Computed values

Y5Si3 (P63/mcm), substitutional Na impurity at the Si site (Na_Si), 16.7% Na
functional: GGA-PBEsol
average DOS within approximately ±0.4 eV of the Fermi level: 0.846 states/eV per atom